First-principles data

| Compound | Symmetry | Case | experimental value | Functional | Remark | Result |
|---|---|---|---|---|---|---|
| CaCl2 | P42/mnm | Na substituting for Ca, 1 in 8 | undoped CaCl2 (Pnnm): band gap 10.5 eV (single crystal, XPS and quantum yield) | rMS-RPBEl | - | computed maximum gap around the Fermi energy 6.219 eV; computed occupied-unoccupied gap 0.000 eV |
| tetragonal zircon VBiO4 | I41/amd | Hf substituting for Bi (Hf_Bi), substitution level 1/6 | - | DFT (r2SCAN) | - | total spin magnetic moment of the cell 1 μ_B; max. atomic spin moment m_s 0.317 μ_B |
| hexagonal Ga2Mg | P63/mmc | (0001) surface, slab thickness = 13.6 Å | - | optB88-vdW | doubtful: it includes the strain energy of another functional's geometry | specific surface energy 1.10 J/m2 |
| orthorhombic NbTi2ScC4 | Imma | - | - | DFT-PBEsol | - | V/N 10.7 Å3/atom |